Computed values

Calculations on NiPd2Zn [#139] with r²SCAN yield an E_f of -0.28 eV per atom.
Calculations on BeSb2 [#138] with r2SCAN+rVV10 yield a V/N of 27.1 Å³/atom.
Calculations on LaYFe2Si4 [#38] with r²SCAN yield a highest magnetic moment on any atom of 2.13 Bohr magnetons, a saturation magnetisation μ_0M_s of 0.00 T, an absolute spin polarisation at the Fermi level of 0.00 % and an energy of the lowest non-ferromagnetic order relative to the ferromagnetic state of -19.2 meV per magnetic atom.
Calculations on Li2NiGeO4 [#74] with r2SCAN+U yield a V/N of 8.6 Å³/atom.